## monoclinic Ag2 Na1 Rb1 Se2 Te4 (C2)
vdW-DF3-opt2 results
calculated electronic band gap: 0.0 eV